r²SCAN run on Zr5Sn3Si (space group P63/mcm), neutral Si-on-Sn antisite, 36-atom cell finished: average outward movement of the atoms coordinating the defect site = -0.060 angstrom, maximum change in position of a host atom = 0.129 angstrom
r²SCAN run on Sc6Ru5Fe (space group C2/m), Os substituting for Ru (site 1 of 3), 1 in 10 (remark: doubtful: the cells may be in different spin or electronic states, so their differences needn't come from the stated change) finished: total spin moment m_s of the cell = 4.722 Bohr magnetons
r²SCAN run on Al2Ga4P5As (space group P1) finished: E_form = -0.58 eV/atom
HSE run on Ca2AsI(11-20) surface (space group R-3m, #166), 8.7 Å thick film finished: surface energy γ = 0.68 J m-2
GAM run on Sn2FeZr6 (space group P-62m, #189) finished: V/N = 21.5 Å^3/atom
r²SCAN+D3(BJ) run on ReMoS2Se2 (space group Pm, #6), nanosheet, number of layers: 1 finished: average distance from each atom to its closest neighbor = 2.423 angstrom, thickness between the outermost atoms = 3.432 angstrom, lattice constant a = 3.186 angstrom, b-axis lattice constant = 5.634 angstrom
HSE run on Cs2PbCl6 (space group P-3m1), (10-10) surface, 18.9 Å film finished: theoretical minimum vertical band gap = 2.821 eV
r²SCAN run on Mg4SiGeO8 (space group F-43m, #216) finished: V/N = 9.7 Å^3/atom